We ran r2SCAN on La2FeCuC in P4/mmm, tetragonal and found that its wavelength (dip in reflectance) is 600 nm and its reflectance (dip in reflectance) is 48 %.

When RbZnSb in P-6m2, hexagonal is calculated with r²SCAN+rVV10, the computed least direct gap is 0.94 eV and the computed band gap with spin-orbit coupling is 0.65 eV.

When Y2Co2GeSiC in Cm, monoclinic is calculated with r2SCAN, the log moment slope with log volume is 3.56 and the hydrostatic bulk modulus is 121 GPa.

When AgAu2Te4 in I41/a, tetragonal is calculated with r²SCAN+rVV10, the formation energy is -0.02 eV per atom.

When Ba2Pd2Ag15 in R-3m, rhombohedral is calculated with r2SCAN, the reflectance (450 nm) is 54 %, the reflectance (550 nm) is 64 %, the reflectance (633 nm) is 71 % and the reflectance (650 nm) is 72 %.

When LiInSe2 in R-3m is calculated with r²SCAN shifted to the HSE06 gap, the refractive index at 589 nm (across c) is 3.00 and the refractive index at 589 nm (along c) is 2.92. Experiment gives LiInSe2 (Pna21) a refractive index of 2.3818 (single crystal, at 650 nm, least principal value, as-grown crystal, n_X) and a refractive index of 2.2015 (single crystal, at 10000 nm, least principal value, as-grown crystal, n_X).

We ran r2SCAN on Ta4CP2 in P-62m, hexagonal and found that its states at the Fermi level per eV per atom of its element (Ta 5d) is 0.67, its states at the Fermi level per eV per atom of its element (C 2p) is 0.15 and its states at the Fermi level per eV per atom of its element (P 3p) is 0.11.

We ran r²SCAN+rVV10 on C6H5AsN2S2 in P-1, triclinic and found that its mean Bader basin volume (C) is 11.4 Å³, its mean Bader basin volume (H) is 6.4 Å³, its mean Bader basin volume (As) is 22.3 Å³, its mean Bader basin volume (N) is 16.9 Å³ and its mean Bader basin volume (S) is 21.4 Å³.